Computed values

Crystal	System	Functional	Remark	Result
SnO₂ (P42/mnm) doped on the O site at an atomic ratio H/(H + O) = 1.56% (8.6×10²⁰ cm⁻³)	neutral dopants on a regular lattice, r2SCAN cell of the dopant-free crystal, SOC off	HSE06 on r2SCAN geometries	this method missed its lab check	optical effective mass along the c axis (undoped host, rigid bands, same electron concentration) 0.316 mₑ; free-carrier optical mass for light polarized perpendicular to c (rigid-band host, equal electron concentration) 0.389 mₑ
Sb-substituted ZnO (P63mc, Zn-site dopant fraction 6.25%, dopant concentration 2.6×10²¹ cm⁻³)	periodic array of neutral dopants, at the undoped r2SCAN lattice, site symmetry 1, no spin-orbit coupling	r²SCAN	the same calculation in HSE06 missed its lab check; another form is close in energy, and other methods may prefer it	optical effective mass along the c axis (undoped host, rigid bands, same electron concentration) 0.570 mₑ; free-carrier optical mass for light polarized perpendicular to c (rigid-band host, equal electron concentration) 0.592 mₑ
rhombohedral InGaZnO₄ (R3m) with Al substituting for 11.1% of the Zn (1.4×10²¹ dopants per cm³)	crystal with separate Ga and Zn layers, neutral dopants in a periodic supercell, undoped r2SCAN lattice parameters, without SOC	LAK on r2SCAN geometries	the same calculation in HSE06 missed its lab check	optical effective mass along the c axis (undoped host, rigid bands, same electron concentration) 0.518 mₑ; free-carrier optical mass for light polarized perpendicular to c (rigid-band host, equal electron concentration) 0.444 mₑ
rhombohedral InGaZnO₄ (R3m) with Hf substituting for 11.1% of the Zn (1.4×10²¹ dopants per cm³)	crystal with separate Ga and Zn layers, neutral dopants in a periodic supercell, undoped r2SCAN lattice parameters, without SOC	r²SCAN	the same calculation in HSE06 missed its lab check	optical effective mass along the c axis (undoped host, rigid bands, same electron concentration) 1.01 mₑ; free-carrier optical mass for light polarized perpendicular to c (rigid-band host, equal electron concentration) 0.540 mₑ
heavily Al-doped 4H-SiC (P6_3mc) with 2.78% substitution on the Si sublattice (1.3×10²¹ cm⁻³)	dopants: neutral and periodic, site: hexagonal, neighbors: 4 C, lattice: undoped r2SCAN, site symmetry: 3m, SOC: off	LAK on r2SCAN geometries	the same calculation in HSE06 missed its lab check; another form is close in energy, and other methods may prefer it	c-axis optical effective mass of the pure host with the Fermi level rigidly shifted to give the same hole density 0.969 mₑ; Drude optical mass transverse to c for the rigid valence bands of the undoped host with the same number of holes 1.11 mₑ
InGaZnO₄ (space group R3m) with 6.25% Ti substitution on the Ga sublattice (7.7×10²⁰ cm⁻³)	crystal with separate Ga and Zn layers, neutral dopants in a periodic supercell, undoped r2SCAN lattice parameters, without SOC	LAK on r2SCAN geometries	the same calculation in HSE06 missed its lab check	optical effective mass along the c axis (undoped host, rigid bands, same electron concentration) 0.400 mₑ; free-carrier optical mass for light polarized perpendicular to c (rigid-band host, equal electron concentration) 0.391 mₑ
fluorine-doped P6₃mc ZnO with 2.08% substitution on the oxygen sublattice (8.8×10²⁰ dopant atoms/cm³)	neutral dopants on a regular lattice, r2SCAN cell of the dopant-free crystal, SOC off	TASK on r2SCAN geometries	the same calculation in HSE06 missed its lab check	optical effective mass along the c axis (undoped host, rigid bands, same electron concentration) 0.420 mₑ; free-carrier optical mass for light polarized perpendicular to c (rigid-band host, equal electron concentration) 0.439 mₑ
Ta-substituted 2H-MoTe₂ (P63/mmc, 3.12% of Mo replaced, N_Ta = 4.1×10²⁰ cm⁻³)	bulk layered material, ordered neutral dopants, lattice constants fixed at pristine r2SCAN+rVV10 values, SOC neglected	r2SCAN on r2SCAN+rVV10 geometries	the same calculation in HSE06 missed its lab check	c-axis optical effective mass of the pure host with the Fermi level rigidly shifted to give the same hole density 2.65 mₑ; Drude optical mass transverse to c for the rigid valence bands of the undoped host with the same number of holes 1.06 mₑ
heavily Bi-doped Si₃Ge (P-4m2) with 0.694% substitution on the Si sublattice (2.5×10²⁰ cm⁻³)	ordered alloy, periodic array of neutral dopants, site beside 2 Si and 2 Ge, at the undoped r2SCAN lattice, site symmetry mm2, no spin-orbit coupling	LAK on r2SCAN geometries	the same calculation in HSE06 missed its lab check; another form is close in energy, and other methods may prefer it	optical effective mass along the c axis (undoped host, rigid bands, same electron concentration) 0.359 mₑ; free-carrier optical mass for light polarized perpendicular to c (rigid-band host, equal electron concentration) 0.515 mₑ
germanium-doped P6₃mc GaN with 2.08% substitution on the gallium sublattice (9.2×10²⁰ dopant atoms/cm³)	neutral dopants on a regular lattice, r2SCAN cell of the dopant-free crystal, SOC off	LAK on r2SCAN geometries	the same calculation in HSE06 missed its lab check	optical effective mass along the c axis (undoped host, rigid bands, same electron concentration) 0.390 mₑ; free-carrier optical mass for light polarized perpendicular to c (rigid-band host, equal electron concentration) 0.437 mₑ
germanium-doped P6₃mc ZnO with 2.08% substitution on the zinc sublattice (8.8×10²⁰ dopant atoms/cm³)	neutral dopants on a regular lattice, r2SCAN cell of the dopant-free crystal, SOC off	r²SCAN	the same calculation in HSE06 missed its lab check	optical effective mass along the c axis (undoped host, rigid bands, same electron concentration) 0.509 mₑ; free-carrier optical mass for light polarized perpendicular to c (rigid-band host, equal electron concentration) 0.530 mₑ
InGaZnO4 (R3m) with Hf on 25% of the Zn sites (3.1×10²¹ cm⁻³)	crystal with Ga and Zn in separate layers, periodic array of neutral dopants, at the undoped r2SCAN lattice, no spin-orbit coupling	r²SCAN	the same calculation in HSE06 missed its lab check	optical effective mass along the c axis (undoped host, rigid bands, same electron concentration) 1.07 mₑ; free-carrier optical mass for light polarized perpendicular to c (rigid-band host, equal electron concentration) 0.707 mₑ
InGaZnO₄ (space group R3m) with 6.25% Ti substitution on the In sublattice (7.7×10²⁰ cm⁻³)	crystal with separate Ga and Zn layers, neutral dopants in a periodic supercell, undoped r2SCAN lattice parameters, without SOC	TASK on r2SCAN geometries	the same calculation in HSE06 missed its lab check; dopant states pin the Fermi level, so the carrier count is an estimate	optical effective mass along the c axis (undoped host, rigid bands, same electron concentration) 0.383 mₑ; free-carrier optical mass for light polarized perpendicular to c (rigid-band host, equal electron concentration) 0.372 mₑ
heavily B-doped Si₃Ge (P-4m2) with 6.25% substitution on the Ge sublattice (7.5×10²⁰ cm⁻³)	ordered alloy, periodically repeated neutral dopants, lattice constants fixed at the undoped r2SCAN values, no SOC	LAK on r2SCAN geometries	the same calculation in HSE06 missed its lab check	c-axis optical effective mass of the pure host with the Fermi level rigidly shifted to give the same hole density 0.359 mₑ; Drude optical mass transverse to c for the rigid valence bands of the undoped host with the same number of holes 0.358 mₑ
silicon-doped P6₃mc ZnO with 2.08% substitution on the zinc sublattice (8.8×10²⁰ dopant atoms/cm³)	neutral dopants on a regular lattice, r2SCAN cell of the dopant-free crystal, SOC off	r²SCAN	the same calculation in HSE06 missed its lab check	optical effective mass along the c axis (undoped host, rigid bands, same electron concentration) 0.509 mₑ; free-carrier optical mass for light polarized perpendicular to c (rigid-band host, equal electron concentration) 0.530 mₑ
2H-MoS₂ (P63/mmc) doped on the Mo site to Ta/(Ta + Mo) = 12.5% (2.3×10²¹ cm⁻³)	bulk layered material, ordered neutral dopants, lattice constants fixed at pristine r2SCAN+rVV10 values, SOC neglected	HSE06 on r2SCAN+rVV10 geometries	this method missed its lab check	c-axis optical effective mass of the pure host with the Fermi level rigidly shifted to give the same hole density 1.16 mₑ; Drude optical mass transverse to c for the rigid valence bands of the undoped host with the same number of holes 0.786 mₑ